With r2SCAN ΔSCF, we obtain for a Ga atom (neighbours O at 1.86, 1.97, 2.04 and 2.09 Å; H at 1.60 Å; nearest metal Zn at 2.91 Å; 1.6 Å from the defect) at an O vacancy holding two H (charge 0; as two H on metals; the missing O was bonded to 2 Ga and 2 Zn; nearest metals Zn at 1.7 Å, Ga at 2.0 Å, Ga at 2.2 Å, Zn at 2.4 Å and Zn at 3.5 Å) in non-crystalline Ga-Zn oxide of metal composition Ga:Zn = 2:1 (remark: not checked against measurements; a learned potential made the glass) a Ga 2p chemical shift in binding energy, referenced to the average of all Ga sites in the defect-free film of -0.11 eV. Calculations on a bilayer of ZrSSe (Se-Zr-S from the bottom) on ZrSSe (S-Zr-Se from the bottom) in AbC BcA stacking (atomic planes listed from the bottom, A/B/C for anions and a/b/c for cations) with r2SCAN+rVV10 (remark: not checked against measurements) yield a computed bandgap of 0.96 eV. Calculations on a Pd atom occupying a Si lattice site in 4H-silicon carbide [P6₃mc, #186] (4H polytype, charge -1, spin 3/2, on the hexagonal site of Si, about C3v symmetry, nucleus: C with 4 Si at 1.88 to 1.89 Å, 4.77 Å from the atom with the most spin, mean of 3 alike) with r2SCAN on HSE06 geometries yield a Voronoi spin population of the atom of 0.027 electrons. Calculations on the band of the N-H stretch of weakly hydrogen-bonded NH bonded to two Si (2 modes per cell) at the reacting site after the step N-H* + N-Hf(NH2)3* → (N)2Hf(NH2)2* + NH3 (earlier: HfCl4 binds at N-H and loses Cl as HCl, then NH3 replaces the grafted group's Cl with NH2, releasing HCl (three times)) on (0001) face of beta-Si₃N₄ carrying 6.0 NH₂ sites and 6.0 NH sites per nm² (1.5 nm² surface cell) with DFT-PBEsol (remark: such values missed their lab check in r2SCAN+rVV10; the product may have lower forms) yield a harmonic band position averaged over modes with intensities as weights of 3280 cm^-1. Calculations on an N atom (bonded to 2 C and Zr; accepting an H bond from O) of intact adsorbed ZrCp(NMe2)3 on InGaZnO₄ (amorphous, 6.9 surface OH per nm²) (at a coverage of 0.86/nm²) with HSE06 ΔSCF on r2SCAN+rVV10 geometries (remark: not checked against measurements; one small patch, and a learned potential made the glass; the surface is metastable, as it has a lower form; at best metastable, as a reacted form is lower) yield a N 1s core-level binding-energy shift relative to N bonded to 2 C and Zr in gaseous ZrCp(NMe2)3, averaged over 3 such atoms of -0.17 eV. Calculations on a F atom occupying an As lattice site in cubic gallium arsenide (spin-polarized, total moment 0 μB at charge state +2 and 1 μB at charge state +1) with HISS + one-dimensional multiphonon theory with HSE06 coupling (remark: one charge is never the lowest (negative U); such values missed their lab check badly, and real capture can be far faster) yield a direct MPE hole capture cross section at room temperature (initial charge +1) of 8.2e-17 cm². With optB88-vdW//rev-vdW-DF2, we obtain for the reaction Ta(NH3)(Cp)* → Ta(Cp)* + NH3* on N-terminated ε-TaN(10-11) (remark: this method puts whole depositions too far uphill) an energy change of the surface reaction, each species adsorbed on its own of -0.72 eV. Calculations on an N atom (in a molecule with no bond to the surface; bonded to 2 C and Mo; accepting an H bond from O; one of 2 alike) of intact adsorbed Mo(NtBu)2(NMe2)2 on SiO₂(101) (α-cristobalite, single SiOH: 4.9 nm⁻²) (at a coverage of 0.61/nm²) with HSE06 ΔSCF on r2SCAN+rVV10 geometries (remark: its lab check passed, but had no case like this) yield a N 1s binding energy (referenced to the vacuum level of the adsorbate-free surface, calibrated to one measured line) of 403.98 eV. Calculations on a surface O atom (bonded to 4 La; 1.0 Å below the adsorbate-free surface's top heavy atom) beside reacted acetylacetone (enol) (split into C5H7O2 (on La) and H (on O)) on clean h-La₂O₃(0001) surface (at a coverage of 0.83/nm²) with HSE06 ΔSCF on r2SCAN+rVV10 geometries (remark: its lab check passed, but had no case like this; the substrate's O line converged slowly; other products may be lower; a little less sure, as it converged slowly) yield an O 1s binding energy shift relative to the substrate peak of -0.12 eV. Calculations on the pre-reaction complex of the gas-phase ligand exchange RuCl₄ + SiH(CH₃)₃ → RuHCl₃ + SiCl(CH₃)₃ (singlet spin state) with PW6B95-D3(BJ)//ωB97X-D3(BJ) (remark: not checked against measurements; a ground state's spin is unsure) yield a 298 K enthalpy referenced to the isolated reactants of -47.5 kJ/mol. With DFT-PBEsol, we obtain for vacancy-assisted diffusion of substitutional Cr on Ta sites in α-tantalum (path: the lowest for long-range travel) (remark: this method missed its lab check) a migration barrier at a hydrostatic volumetric strain of -1.5% of 1.465 eV, a migration barrier at a hydrostatic volumetric strain of +1.5% of 1.368 eV, a lowest migration barrier over all orientations under +2% biaxial strain in the (110) plane of 1.311 eV, an Em under [100] uniaxial stress at -1% strain (most favourable orientation) of 1.423 eV and an Em under [100] uniaxial stress at +1% strain (most favourable orientation) of 1.406 eV. With DFT-PBEsol, we obtain for polar o-Hf₀.₅Zr₀.₅O₂ co-doped with cation-site Y (3.12%) and anion-site H (1.56%) (zero external stress, single Zr₁₆Hf₁₅YO₆₃H SQS cell, lowest-lying free (unconstrained) switching path found, 32-f.u. cell) (remark: not checked against measurements; its saddle is one of uniform reversal) a ferroelectric switching energy barrier of 52.7 meV per formula unit. With ωB97M-V//r2SCAN+rVV10, we obtain for the etch reaction AlF3(s) + Hdmae(g) → AlF2(dmae)(g) + HF(g) (dmae = 2-dimethylaminoethoxide) of AlF₃ (bulk) [R-3c] (remark: only r2SCAN+rVV10 has a lab check's verdict) a ΔE_rxn per atom removed (overall reaction) of 2.36 eV. Calculations on an O atom (neighbours Ga at 1.87 Å (which has 4 O), Ga at 1.95 Å (4 O), Zn at 2.07 Å (4 O), Zn at 2.16 Å (4 O); 2.89 Å from the defect) at an O vacancy (charge +2; the missing O was bonded to 3 Zn; nearest metals Zn at 2.1 Å, Zn at 2.7 Å, Zn at 2.7 Å, Ga at 3.2 Å and Zn at 3.3 Å) in amorphous Ga-Zn oxide (Ga:Zn = 1:2) with LAK with a full core hole on r2SCAN geometries (remark: such values missed their lab check; a learned potential made the glass; includes a lasting rearrangement of the glass) yield a defect-induced shift of the same atom's O K-edge onset of -0.20 eV and an O K-edge absorption centroid shift relative to the same atom without the defect of -0.05 eV. With DD-PBE0 on HSE06 geometries, we obtain for the Al–H complex (Al_Si–Hᵢ) in ZrSiO₄ (zirconium silicate) [I4₁/amd, #141] (charge -1, spin 1/2, about C1 symmetry, nucleus: Si with 4 O at 1.62 to 1.63 Å, 2.98 Å from the atom with the most spin) (remark: this charge is never the stable one) a Voronoi spin population of the atom of 0.000 electrons. With rev-vdW-DF2//r2SCAN+rVV10, we obtain for the removal of one surface atom as GeCl4(g) on Ge(110), with one H on each top Ge atom, after replacing 4.4 H per nm² by Cl (1.36 nm² cell) (remark: not checked against measurements; an upper bound) a ΔE_removal at the most favorable site found, with any ligands drawn from the surface of 4.38 eV.